DFT results

Ba2SrHf3O9 [P4/mmm] (at 3 GPa) was studied in GLLB-SC, where its calculated direct gap Eg,dir equals 6.838 eV.
As measured, CuCl (F-43m) has a band gap of 3.4 eV (direct). Within GW (G₀W₀@PBE), γ-CuCl is found to have a calculated direct gap Eg,dir of 1.282 eV.
monoclinic Ga3SbSe2Te4 [Pm] was studied in rSCAN, where its calculated direct gap Eg,dir equals 0.820 eV.
Within HSEsol, monoclinic ZnSc2SnN4 [Pm] is found to have a calculated direct gap Eg,dir of 1.990 eV.
tetragonal BeCN2 [I-42d] ((001) in-plane biaxial strain of +1.5%, no out-of-plane cell relaxation) was studied in r2SCAN, where its calculated direct gap Eg,dir equals 4.955 eV.
monoclinic BaCa3Ge4O12 [Pm] (under biaxial strain of -1.2% in the (100) plane) was studied in HSE06, where its calculated direct gap Eg,dir equals 3.154 eV.
Within revTPSS, orthorhombic Ba2ScBiZr2O9 [Cmmm] is found to have a calculated direct gap Eg,dir of 2.379 eV.
rhombohedral B5PAs3Sb [R3m] (under biaxial strain of +1% in the (0001) plane) was studied in PBEsol, where its calculated direct gap Eg,dir equals 1.340 eV.
Within PBEsol+D3(BJ), CsNa2SbSe4 [I-42m] (+0.8% uniaxial strain along [100]) is found to have a calculated direct gap Eg,dir of 1.769 eV.
A 2D sheet of AgF (in-plane strain: -2%, biaxial) was studied in r2SCAN, where its calculated direct gap Eg,dir equals 1.370 eV.
Within evGW0@r²SCAN, monoclinic Cu2CaSiS3Se [Cm] is found to have a calculated direct gap Eg,dir of 2.744 eV.
rhombohedral Al6N5P [R3] was studied in HSE06, where its calculated direct gap Eg,dir equals 3.813 eV, its polycrystalline shear modulus in the Voigt-Reuss-Hill approximation equals 103.6 GPa, its Young's modulus (Voigt–Reuss–Hill average) equals 260.2 GPa, its elastic modulus C11 equals 335.7 GPa, its elastic modulus C12 equals 123.1 GPa and its elastic modulus C13 equals 88.88 GPa.
orthorhombic Nb2MoO8 [Cmm2] (under biaxial strain of +3% in the (001) plane) was studied in GW (G₀W₀@PBEsol), where its calculated direct gap Eg,dir equals 2.804 eV.
When unstrained LaAlO3 (perovskite, R-3c) is measured, the band gap is 5.6 eV. cubic LaAlO3 [Pm-3m] (+2% biaxial strain in the (001) plane) was studied in HSE06@PBE, where its calculated direct gap Eg,dir equals 5.042 eV.
trigonal Cd3PbSeTe3 [P3m1] was studied in PBEsol+D3(BJ), where its calculated direct gap Eg,dir equals 0.550 eV.
trigonal GaAs5Se6Te3 [P3m1] was studied in evGW0@r²SCAN, where its calculated direct gap Eg,dir equals 0.728 eV.
Sr6Ca6SnSi5 [P-6] (-0.75% biaxial strain in the (0001) plane) was studied in HSE06, where its calculated direct gap Eg,dir equals 0.396 eV.
Within LDA, trigonal In5Ga2AlN8 [P3m1] is found to have a calculated direct gap Eg,dir of 0.244 eV.
tetragonal Li2CuAsS4 [I-42m] was studied in PBEsol0, where its calculated direct gap Eg,dir equals 2.930 eV.
Within DD-RSH-CAM, 2H-SrNiO3 ((11-20) in-plane biaxial strain of +2.4%, no out-of-plane cell relaxation) is found to have a calculated direct gap Eg,dir of 4.252 eV.
triclinic C7H3ClN2O2 [P-1] (under an applied pressure of 6 GPa) was studied in rVV10, where its calculated direct gap Eg,dir equals 2.114 eV.
monoclinic Si2HCl5 [P21/c] (under an applied pressure of 0.5 GPa) was studied in HSEsol, where its calculated direct gap Eg,dir equals 5.901 eV and its direction-averaged hole mass mh (harmonic mean) equals 2.561 m₀.
Within rev-vdW-DF2, monoclinic BiSe2 [C2/m] (under biaxial strain of +1.5% in the (001) plane) is found to have a calculated direct gap Eg,dir of 0.614 eV.
rock-salt MgS [Fm-3m] was studied in TASK, where its calculated direct gap Eg,dir equals 6.465 eV.